Simulation summary

Within r2SCAN+rVV10, a single Ti adatom at a B step (with a triangular microfacet) of Os(0001) is found to have a shortest distance to an Os atom at the bottom of the step of 2.45 Å, a Bader charge at the foot of the step of 1.29 e and an unsigned Hirshfeld atomic spin moment at the foot of the step of 0.00 μ_B.